Simulation summary

ωB97X-D3(BJ) run on gaseous SiCpH3⁻, doublet, anion of: (cyclopentadienyl)silane (remark: the ion is at best metastable) finished: shortest Si-C distance (center to ligand) = 2.562 Å, longest Si-C distance (center to ligand) = 3.648 Å, shortest Si-H distance (center to ligand) = 1.494 Å, longest Si-H distance (center to ligand) = 1.540 Å, smallest Cp-Si-H angle = 64 degrees, largest Cp-Si-H angle = 154 degrees
DFT-r2SCAN run on SiC (P63mc), 4H polytype, in shear on (0001) along [2-1-10], other stresses relaxed finished: shortest Si-C distance (among the unstrained crystal's neighbours, at the highest stress) = 1.81 Å, longest Si-C distance (among the unstrained crystal's neighbours, at the highest stress) = 2.00 Å